We ran scalar-relativistic PBE0 on an isolated P⁰–Ta⁰ atom pair (lowest electronic state found, relative to the separate atoms) (remark: not checked against measurements; lacks spin-orbit coupling, which matters here) and found that its interaction energy ΔE_int at 0.9 Å is 191.5 eV, its interaction energy ΔE_int at 1 Å is 120.6 eV, its interaction energy ΔE_int at 1.1 Å is 76.11 eV, its interaction energy ΔE_int at 1.2 Å is 48.25 eV, its interaction energy ΔE_int at 1.3 Å is 30.38 eV and its interaction energy ΔE_int at 1.4 Å is 18.71 eV.

We ran DFT-HSE06 on Co_S in free-standing monolayer 2H-WS2 and found that its stable charge state at midgap Fermi level is 0.00 e, its highest accessible stable charge state q is 1 e and its smallest stable q (signed) is -1 e.

When the gas-phase dissociative ionization e⁻ + NiCl2(C2H4) → NiCl2 + C2H4⁺ + 2 e⁻ is calculated with ωB97M-V//ωB97X-D3(BJ) (remark: not checked against measurements), the thermochemical reaction threshold ΔE(0 K) is 10.83 eV.

When an extra Cu atom in hydrogenated amorphous silicon carbonitride (SiCN:H) with 21% H (charge +1, Fermi level at mid-gap, mean over cells' lowest sites) is calculated with DFT-r2SCAN (remark: not checked against measurements; the glass is a bond-switching model; the guest binds to a flaw of the glass in some cells; the glass settled further in some cells), the solution energy referenced to bulk Cu is 1.18 eV and the solution energy relative to a free Cu atom is -2.72 eV.

We ran DFT-r2SCAN on the perfect dislocation of 60° character in ZnSe (zinc selenide) (space group F-43m) (Burgers vector 1/2⟨110⟩, line along ⟨110⟩, glide plane (111), core structure: glide set, with a 5/7 ring and a single period, dipole array with cores 20 Å apart) (remark: not checked against measurements) and found that its smallest Zn-Se bond distance at the Se core of the dislocation is 2.38 angstrom, its d_max(Zn–Se) at the Se core is 2.61 angstrom and its d(Se-Se) at the Se core is 2.43 angstrom.

We ran LAK + Landauer transport on interstitial N at the Σ3 (112)[1-10] symmetric tilt grain boundary in CsCl-type NiAl (2.49 solute atoms per nm²) (remark: the same calculation in r2SCAN missed its lab check on pure metals' clean boundaries) and found that its solute contribution to the specific grain boundary resistance is 0.401 fΩ m², its specific resistance (resistance × area) is 0.707 fΩ m², its average reflection probability R is 42.5 % and its Landauer conductance divided by cross-sectional area is 0.6011 ×10¹⁵ S/m².

When the reaction MoCl5 → MoCl5* (between the inhibitors) at a full inhibitor layer of butanal (bound by butanal → C4H7O* + ½ H2; 5.9 per nm²) on clean (110) facet of Mo (1.54 nm² cell) is calculated with optB88-vdW//r2SCAN+rVV10 (remark: not checked against measurements; the inhibitors move aside, over an unknown barrier), the energy change of reaction from isolated reactants to adsorbed products is -1.70 eV.

We ran DFT-r2SCAN on an O vacancy in the near-interface region of SiO2 on polar-face GaN (3.0 Å into the amorphous SiO2 from interface 1, the Ga face, (0001), of GaN against SiO2, total charge 0, reaction: Si-Si + H2 → Si-H + H-Si) (remark: one path at one site in one model; may include a change elsewhere in the stack; not checked against measurements) and found that its activation barrier in the forward direction is 2.54 eV, its reverse activation energy is 2.62 eV and its energy of the final state relative to the initial state is -0.08 eV.

When an O atom (bonded to 2 Ti at 1.93 to 2.14 Å and 2 Hf at 2.13 to 2.46 Å; 4.6 Å from the defect's centre; 1.9 Å into the monoclinic HfO2(010) from the electrode's outer plane) at an O vacancy (2.1 Å into the monoclinic HfO2(010) from the electrode's outer plane) in a stack of m-HfO2(010) with TiN(001) top and bottom electrodes and 7.5 additional O atoms per nm² is calculated with DFT-r2SCAN (remark: one small model of the interface; includes a wider rearrangement of the stack), the oxygen net charge from Bader partitioning of the ground-state density is -1.26 e and the core-hole-induced increase in on-site electron occupation for bands within about 1 eV of EF is 0.00.

We ran r2SCAN+rVV10 on the reaction CH3* → CH2* + H* (decomposition of an adsorbed fragment; the group's H moves to a surface C atom that is two bonds from its site) at two neighbouring top atoms (C-CH3 and bare C) on otherwise H-covered diamond(111) (0.88 nm² cell) (remark: this method missed its lab check on barriers) and found that its activation energy Ea is 1.22 eV and its reverse activation energy is 1.18 eV.

When the reaction Al-O + H2 → Al-H + H-O of one molecule with one Al-O bond in Al2O3 with an amorphous structure (at one 1.79 Å bond picked as typical, with the attacked Al bonded to 5 O, and the leaving O to 3 Al at angles of 121° and 129° to the bond) is calculated with PBE0-D3(BJ) on r2SCAN+rVV10 geometries (remark: the same calculation in r2SCAN+rVV10 missed its lab check on reaction energies; a learned potential made the glass; other bonds change too; the search is unsure in glasses with a metal; the attacked bond doesn't fully break), the reaction energy ΔE referenced to the isolated molecule and the bare glass, negative if favorable is 1.80 eV.

We ran DFT-r2SCAN on an extra Ti atom in amorphous Ti42Si8N50 (relaxed from the largest voids, mean over sites) (remark: a learned potential made the glass) and found that its net Bader charge on Ti at the saddle point of the lowest-barrier jump is 1.60 e, its Bader volume of Ti at the saddle point of the lowest-barrier hop is 10.2 Å³, its Ti magmom at the transition state of the easiest hop is 0.1 μ_B and its distance between Ti and the closest neighboring atom at the saddle point of the lowest-barrier jump is 1.95 angstrom.

When an Ag(Ti) center in Ti5Si3 (pentatitanium trisilicide) (space group P63/mcm) (the lowest of the inequivalent sites, rich limits set by the pure elements or spontaneous vacancies, ignoring other compounds) is calculated with RPBE on r2SCAN geometries (remark: not checked against measurements), the solution energy of Ag under Ti-rich conditions, relative to bulk Ag is 1.81 eV and the solution energy of Ag under Si-rich conditions, relative to bulk Ag is 0.61 eV.

When the reaction CH3CH2OH* → CH2CH2OH* + H* on Rh(111) precovered with 6.0 Cl per nm² (1.01 nm² cell) is calculated with RPBE//rev-vdW-DF2 (remark: not checked against measurements), the reaction energy with each species adsorbed separately is 0.85 eV.

When Zn-Hf co-doped wurtzite AlN with 25% Zn and 25% Hf on the cation sites (stress-free, one quasi-random Al24Zn12Hf12N48 cell) is calculated with r2SCAN+rVV10 (remark: this method missed its lab check), the high-frequency dielectric constant perpendicular to the c axis is 5.46 and the high-frequency dielectric constant parallel to the c axis is 5.71.

We ran TASK on r2SCAN geometries on heavily doped Ge (Fd-3m) with Te substituting for 0.781% of the host atoms (3.4×10²⁰ cm⁻³) (periodic array of neutral dopants, at the undoped r2SCAN lattice, no spin-orbit coupling, conduction band edge taken at L) (remark: not checked against measurements; its carriers are neither clearly free nor bound) and found that its energy shift of the top of the valence band on doping, with the cores of the host atoms lined up is -0.053 eV, its valence-band-edge spectral weight after doping is 99 %, its Te-projected weight of the valence-band edge is 1.1 %, its EC(doped) − EC(undoped) with the host cores aligned is -0.085 eV, its retained spectral weight at the conduction band minimum (CBM) is 92 % and its atom-projected weight of Te at the conduction band edge EC is 2.0 %.